Simulation summary

Q: What does LDA give for PbGe3C2 in P3m1 (at 5 GPa)?
A: The lowest zone-centre optic mode frequency (negative when imaginary) is 61.27 1/cm.

Q: What does PBEsol give for TiSiO4 in F-43m?
A: The lowest zone-centre optic mode frequency (negative when imaginary) is 18.80 1/cm, the mean high-frequency relative permittivity is 2.597, the mean long-wavelength refractive index is 1.612 and the optical anisotropy Δn (n_e − n_o) is 0.000.

Task: estimate the r2SCAN result for Hf₂Ge in #140.
Answer: lowest zone-centre optic mode frequency (negative when imaginary) 93.26 1/cm

Task: estimate the PBEsol result for Sc₄RhIn in #123 (on the lattice of Hf4RhIn).
Answer: lowest zone-centre optic mode frequency (negative when imaginary) 81.68 1/cm

Task: estimate the PBEsol result for CaTiTeO₆ in #149.
Answer: lowest zone-centre optic mode frequency (negative when imaginary) 104.5 1/cm, mean high-frequency relative permittivity 4.291, mean long-wavelength refractive index 2.071 and optical anisotropy Δn (n_e − n_o) -0.373

Q: What does PBEsol give for CoPd₅ in #189?
A: The lowest zone-centre optic mode frequency (negative when imaginary) is 104.7 1/cm.

Q: What does HSE06 give for CoNi₂Ga in #123 (remark: doubtful)?
A: The lowest zone-centre optic mode frequency (negative when imaginary) is 180.0 1/cm.

Task: estimate the HSE06 result for Sr₆Bi₃IBr₂ in #12 (+4.5% biaxial strain in the (001) plane, other dimensions held).
Answer: lowest zone-centre optic mode frequency (negative when imaginary) -30.90 1/cm

Task: estimate the HSE06 result for Ba₂Sn₃O₈ in #12 (+1.5% biaxial strain in the (001) plane, other dimensions held).
Answer: lowest zone-centre optic mode frequency (negative when imaginary) 95.94 1/cm

Q: What does HSE06 give for ScHf2Rh3 in P4/mmm?
A: The lowest zone-centre optic mode frequency (negative when imaginary) is 60.29 1/cm.

Task: estimate the PBEsol result for NbV₂Si in #40.
Answer: lowest zone-centre optic mode frequency (negative when imaginary) 91.17 1/cm

Q: What does PBEsol give for Hg₅S₂Se₃ in #44?
A: The lowest zone-centre optic mode frequency (negative when imaginary) is 19.08 1/cm.

Task: estimate the HSE06+D3(BJ) result for CuS in #59.
Answer: lowest zone-centre optic mode frequency (negative when imaginary) 140.8 1/cm

Q: What does r2SCAN give for HfMnCuRh in F-43m?
A: The lowest zone-centre optic mode frequency (negative when imaginary) is 123.6 1/cm.

Q: What does LDA give for ZnGeN₂ in #194?
A: The lowest zone-centre optic mode frequency (negative when imaginary) is -51.08 1/cm.

Task: estimate the PBEsol result for Ca2ScO3 in Immm.
Answer: lowest zone-centre optic mode frequency (negative when imaginary) 204.3 1/cm, electron-phonon interaction constant lambda 0.349 and electron mean free path at 300 K 7.381 nm